First-principles data

We ran r2SCAN on interstitial Co (Co_i) in ceria (cerium(IV) oxide) (remark: this charge state isn't settled) and found that its distance from the Co atom to its nearest neighbour, O (charge +5) is 1.90 Å.
We ran HSE06 on interstitial Co (Co_i) in lead zirconate titanate 50/50 (R3m) and found that its distance from the Co atom to its nearest neighbour, O (charge +5) is 1.79 Å, its distance from the Co atom to its nearest neighbour, O (charge +3) is 1.85 Å, its distance from the Co atom to its nearest neighbour, O (charge +2) is 2.00 Å, its distance from the Co atom to its nearest neighbour, O (charge +1) is 2.08 Å, its distance from the Co atom to its nearest neighbour, O (charge 0) is 2.09 Å and its distance from the Co atom to its nearest neighbour, O (charge -1) is 2.11 Å.